Calculations on gaseous Al(OH) with ωB97M-V//PBE0-D3(BJ) yield a spin multiplicity of the ground state of 1.

With r2SCAN+rVV10, we obtain for isolated Ir(ads) on biaxially strained Cu(110) (ε = −3%, compressive) a closest Cu separation at the diffusion saddle point (lowest-barrier hop) of 2.40 Å, an elevation above the unadsorbed surface's outermost atom at the activated state of the easiest hop of 0.99 Å, a Bader partial charge at the lowest-barrier hop's transition state of -0.59 e and a magnitude of the adatom's Hirshfeld spin moment at the transition state of the lowest-barrier hop of 0.00 Bohr magnetons.

Calculations on the bond scission of adsorbed CH₂CHCC that gives CHCHCC* and H* on molybdenum (111) with RPBE//rev-vdW-DF2 yield an E_a from the adsorbed reactant of 0.70 eV.

Calculations on RuAl (CsCl prototype), Σ5 (310)[001] symmetric tilt GB, Ti on Al site (one solute atom per 0.84 nm²) with RPBE (remark: not checked against measurements) yield a lowest segregation energy, referenced to a substitutional site in bulk RuAl (negative values favour segregation) of 0.10 eV.

With r2SCAN, we obtain for an In atom (bonded to 5 O; 2.52 Å from the defect) at interstitial H (charge +1; as a hydroxyl; nearest metals In at 2.5 Å, Ga at 2.6 Å, Ga at 2.7 Å, Zn at 2.7 Å and In at 3.0 Å) in non-crystalline InGaZnO₄ (remark: not checked against measurements; a learned potential made the glass; without the cell's charged background, about 0.2 eV higher per unit of positive charge; with the core hole its sign may differ) an initial-state contribution to the In 1s binding energy shift from the average over In atoms in the defect-free film of 0.31 eV and a change in the atom's initial-state In 1s binding energy on introducing the defect of 0.48 eV.

Calculations on the gas-phase dissociative electron attachment e⁻ + Si(GeH3)(OMe)3 → Si(GeH3)(OMe)2 + OCH3⁻ with PBE0-D3(BJ)//ωB97X-D3(BJ) (remark: not checked against measurements) yield a thermochemical reaction threshold ΔE(0 K) of 3.37 eV.

Calculations on P at the Rh(111)/β-Si₃N₄(0001) coincidence interface (one solute atom per 1.56 nm², matched at 25:3 surface cells, rotated by 30°, Si3N4 strained by 2% and 2%) with r2SCAN (remark: not checked against measurements; an idealized interface, with no sites tried inside the Si3N4; the host has moments that may be an artifact; may not be fully relaxed; includes a transfer of charge that parted faces wouldn't have) yield an E_seg^FS, solute from a bulk substitutional site in Rh to the Si₃N₄ fracture surface (negative = binding) of 0.13 eV.

With transition-state theory on optB88-vdW//r2SCAN+rVV10, we obtain for the reaction O-H* + MoCl5 → O-MoCl4* + HCl at a full inhibitor layer of CF3COOH (bound by CF3COOH + OH* → C2O2F3* + H2O; 3.6 per nm²) on amorphous Al₂O₃ surface bearing 7.2 OH groups per nm² (1.11 nm² cell, gas at 10 Pa) (remark: not checked against measurements; one patch of a glass that a learned potential made; the slab has a lower form; with estimated vibrations) an Arrhenius parameter E_a for the rate constant from the adsorbed state at 400 °C of 2.13 eV, a base-10 logarithm of the unimolecular rate constant from the adsorbed state in s⁻¹ at 400 °C of -2.7, a log10(k_rev/s⁻¹) at 400 °C of 5.6 and a log10 γ (γ = reaction probability per collision) at 400 °C of -15.7.